Within DFT (r2SCAN), Y3Au2In9 [Immm] is found to have a field gradient Vzz (Au) of 4.97 ×10²¹ V/m², a field gradient's asymmetry (Au) of 0.86, a quadrupole coupling size (Au) of 65.7 MHz and a highest NQR line (Au) of 36.7 MHz.
Within DFT (r2SCAN), Mg12Au2Ga5 [C2/m] is found to have a field gradient Vzz (Au) of -1.67 ×10²¹ V/m², a field gradient's asymmetry (Au) of 0.06, a quadrupole coupling size (Au) of 22.1 MHz and a highest NQR line (Au) of 11.1 MHz.
Sr6IrPt [Amm2] was studied in r2SCAN+rVV10, where its field gradient Vzz (Ir) equals -5.18 ×10²¹ V/m², its field gradient's asymmetry (Ir) equals 0.72, its quadrupole coupling size (Ir) equals 102 MHz, its highest NQR line (Ir) equals 55.4 MHz, its field gradient Vzz (Pt) equals 10.4 ×10²¹ V/m² and its field gradient's asymmetry (Pt) equals 0.96.
Within DFT (r2SCAN), La6Si2C [P2_1/c] is found to have a field gradient Vzz (Si) of -1.64 ×10²¹ V/m², a field gradient's asymmetry (Si) of 0.68, a field gradient Vzz (C) of -0.42 ×10²¹ V/m² and a field gradient's asymmetry (C) of 0.72.
Pt2TiAl [I4/mmm] was studied in DFT (r2SCAN), where its field gradient Vzz (Pt) equals -6.95 ×10²¹ V/m² and its field gradient's asymmetry (Pt) equals 0.00.
C15 NaPt2 [Fd-3m] was studied in DFT (r2SCAN), where its field gradient Vzz (Pt) equals -17.4 ×10²¹ V/m² and its field gradient's asymmetry (Pt) equals 0.00.
Within DFT (r2SCAN), CsK2AuO2 [Pnma] is found to have a field gradient Vzz (Au) of -58.1 ×10²¹ V/m², a field gradient's asymmetry (Au) of 0.00, a quadrupole coupling size (Au) of 769 MHz and a highest NQR line (Au) of 384 MHz.
Within DFT (r2SCAN), CoPdPt [C2/m] is found to have a field gradient Vzz (Pt) of -4.84 ×10²¹ V/m² and a field gradient's asymmetry (Pt) of 0.36.
Within DFT (r2SCAN), Sc2Ir3Si [R-3m] is found to have a field gradient Vzz (Ir) of 25.8 ×10²¹ V/m² and a field gradient's asymmetry (Ir) of 0.99.
Fe5Ni2Pt [I4/mmm] was studied in DFT (r2SCAN), where its field gradient Vzz (Pt) equals 1.98 ×10²¹ V/m² and its field gradient's asymmetry (Pt) equals 0.00.
Y3Au2Ga9 [Immm] was studied in DFT (r2SCAN), where its field gradient Vzz (Au) equals -3.36 ×10²¹ V/m², its field gradient's asymmetry (Au) equals 0.33, its quadrupole coupling size (Au) equals 44.4 MHz and its highest NQR line (Au) equals 22.6 MHz.
Sr6Pd3Au [P2_1/m] was studied in DFT (r2SCAN), where its field gradient Vzz (Au) equals -14.8 ×10²¹ V/m², its field gradient's asymmetry (Au) equals 0.01, its quadrupole coupling size (Au) equals 196 MHz and its highest NQR line (Au) equals 97.9 MHz.
TaIr4Al3 [P4/mmm] was studied in DFT (r2SCAN), where its field gradient Vzz (Ta) equals 1.37 ×10²¹ V/m², its quadrupole coupling size (Ta) equals 105 MHz and its highest NQR line (Ta) equals 22.4 MHz.
Within DFT (r2SCAN), Pd5AuBi2 [Pmma] is found to have a field gradient Vzz (Au) of 1.60 ×10²¹ V/m², a field gradient's asymmetry (Au) of 0.28, a quadrupole coupling size (Au) of 21.2 MHz and a highest NQR line (Au) of 10.7 MHz.
Within DFT (r2SCAN), ordered Hg0.25Cd0.75O [Pmn2_1] is found to have a field gradient Vzz (Hg) of 9.99 ×10²¹ V/m², a field gradient's asymmetry (Hg) of 0.11, a quadrupole coupling size (Hg) of 93.5 MHz and a highest NQR line (Hg) of 46.8 MHz.
Within DFT (r2SCAN), Mg2AgAuGa [P21/m] is found to have a field gradient Vzz (Au) of 11.4 ×10²¹ V/m², a field gradient's asymmetry (Au) of 0.11, a quadrupole coupling size (Au) of 151 MHz and a highest NQR line (Au) of 75.5 MHz.